According to PBEsol + Landauer transport, the intrinsic stacking fault on (1 1 1) with displacement vector 1/6[1 1 -2] in fcc Al (remark: the same calculation in r2SCAN missed its lab check) has a specific resistance of 0.106 fΩ m², a mean electron reflection probability of 13.5 % and a Landauer conductance per area of 1.275 ×10¹⁵ S/m².

At the PBEsol + spin-orbit coupling + Landauer transport level, the Σ41 (910)[001] symmetric tilt grain boundary in fcc Ir (remark: the same calculation in r2SCAN missed its lab check) shows a specific resistance of 0.408 fΩ m², a mean electron reflection probability of 44.0 % and a Landauer conductance per area of 1.080 ×10¹⁵ S/m².

At the PBEsol + Landauer transport level, the (32-51) twin interface in hcp Ru (remark: the same calculation in r2SCAN missed its lab check) shows a specific resistance of 0.517 fΩ m², a mean electron reflection probability of 43.5 % and a Landauer conductance per area of 0.8414 ×10¹⁵ S/m².

At the r²SCAN + Landauer transport level, the asymmetric 24.7° tilt grain boundary about [110], (-6 6 5)/(-7 7 1) in bcc Mo (remark: this method missed its lab check) shows a specific resistance of 0.885 fΩ m², a mean electron reflection probability (incident from the (-6 6 5) grain) of 51.9 %, a mean electron reflection probability (incident from the (-7 7 1) grain) of 50.7 % and a Landauer conductance per area of 0.5793 ×10¹⁵ S/m².

At the PBEsol + Landauer transport level, the Σ5 (210)[001] symmetric tilt grain boundary in rock-salt TiC (remark: the same calculation in r2SCAN missed its lab check on pure metals' clean boundaries) shows a specific resistance of 11.9 fΩ m², a mean electron reflection probability of 79.0 % and a Landauer conductance per area of 0.06653 ×10¹⁵ S/m².

At the PBEsol + Landauer transport level, a Σ = 5 (310)/[001] symmetric tilt grain boundary of FCC Au (remark: the same calculation in r2SCAN missed its lab check) shows a specific resistance of 0.233 fΩ m², a mean electron reflection probability of 17.1 % and a Landauer conductance per area of 0.7360 ×10¹⁵ S/m².

According to PBEsol + Landauer transport, the (11-20) twin boundary in WC-type WC (remark: the same calculation in r2SCAN missed its lab check on pure metals' clean boundaries) has a specific resistance of 12.8 fΩ m², a mean electron reflection probability of 79.3 % and a Landauer conductance per area of 0.06208 ×10¹⁵ S/m².

According to r²SCAN + Landauer transport, the asymmetric 41.0° grain boundary (1 -11 7)/(3 -3 1) (Σ57) in fcc Rh (remark: this method missed its lab check) has a specific resistance of 0.432 fΩ m², a mean electron reflection probability (incident from the (1 -11 7) grain) of 50.7 %, a mean electron reflection probability (incident from the (3 -3 1) grain) of 49.3 % and a Landauer conductance per area of 1.157 ×10¹⁵ S/m².